Task: estimate the r2SCAN result for InSb in F-43m (in tension along [110], other stresses relaxed).
Answer: lowest phonon frequency at 20% tensile strain (small-supercell wavevectors, translational modes excluded, negative if imaginary) 0.92 THz

Q: What does LDA give for wurtzite-structure ZnO containing 25 at.% lithium and 25 at.% aluminum relative to total cations (zero external stress, random alloy modelled by one Zn24Li12Al12O48 SQS, no domain walls) (remark: the same calculation in r2SCAN+rVV10 missed its lab check)?
A: The d33 is 13.3 pm/V, the d31 is -6.2 pm/V, the d15 is -12.6 pm/V and the effective piezoelectric coefficient d33,f of a clamped film along c is 7.50 pm/V.

Task: estimate the r2SCAN result for an O atom (bonded to 1 In and 3 Zn at 1.94 to 2.22 Å) in amorphous InGaZnO4 (cooled at 270 K/ps) (defect-free, quenched sample 5) (remark: such values missed their lab check; a learned potential made the glass; the sign means little, as η is near 1).
Answer: NQCC C_Q for ¹⁷O -1.52 MHz and EFG asymmetry parameter η 0.92

Task: estimate the RPBE on r²SCAN geometries result for substitutional Cu on the Ta site in TaC (tantalum carbide) in Fm-3m (remark: not checked against measurements).
Answer: E_sol(Cu), μ_Cu = E_bulk(Cu), μ_Ta = E_bulk(Ta) 3.90 eV

Task: estimate the rev-vdW-DF2 result for the surface reaction CCCCC_ads → CCC_ads + C2_ads at the Ni/Si-terminated (111) surface of NiSi.
Answer: stretched C–C distance of the dissociating bond in the transition state 2.01 Å, absolute value of the transition-state imaginary frequency, frozen slab 286 1/cm, net Bader charge of the adsorbate at the transition state -4.21 e and ΔE_ZPE‡ for the forward reaction -0.07 eV

Q: What does rev-vdW-DF2//r²SCAN+rVV10 give for C2H4 at the H-terminated 4H-SiC(0001) surface, one H atom per topmost Si (coverage 1.02 × 10¹⁴ cm⁻², molecular state) (remark: not checked against measurements)?
A: The adsorption energy E_ads (negative = exothermic) is -0.13 eV.

Q: What does r2SCAN give for P21/c Hf0.5Zr0.5O2 with 6.25% of the cations replaced by Y, charge-balanced by O vacancies at 1.56% site concentration (ε_xx = ε_yy = -3% referred to the polar phase's (001) plane, this phase's own lowest-energy orientation, one SQS realization, Hf15Zr15Y2O63) (remark: not checked against measurements)?
A: The calculated bandgap energy (counting any defect levels) is 4.2 eV.

Q: What does r²SCAN on HSE06 geometries give for Si on Hf's site in HfO2 in Pca21 (charge +1, spin 1/2, about C1 symmetry, nucleus: Hf with 7 O at 2.00 to 2.72 Å, 2.72 Å from the atom with the most spin) (remark: the electron may be partly the host's own)?
A: The spin-up minus spin-down electron count in the atom's Voronoi cell is -0.003 electrons.